First-principles data

| crystal | symmetry | case | method | electron work function [eV] |
|---|---|---|---|---|
| TaCo4Ga3 (101) | I4/mmm | Co termination above Ga, Co and Ta | DFT (r2SCAN) | 4.56 |
| LaNb2N3 (001) | Immm | a half-occupied layer of LaN termination above NbN | DFT (r2SCAN) | 2.20 |
| Ba6Ru3O14 (0001) | P3 | a half-occupied layer of O termination above 3 O | DFT (r2SCAN) | 3.80 |
| vanadium diphosphide (20-1) | C2/m | P termination above P and V | DFT (r2SCAN) | 5.00 |
| C15 NbCr2 (111) | - | 3 Cr termination above Nb | DFT (r2SCAN) | 5.03 |
| Ca3Zn2Sn4 (010) | C2/m | Ca3Zn2Sn4 termination above Ca3Zn2Sn4 | DFT (r2SCAN) | 3.76 |
| Sr6In2N (100) | Fm-3m | Sr4N termination above Sr | DFT (r2SCAN) | 2.51 |
| Co5Al6 (100) | Immm | Co5Al6 termination above Co5Al6 | DFT (r2SCAN) | 4.70 |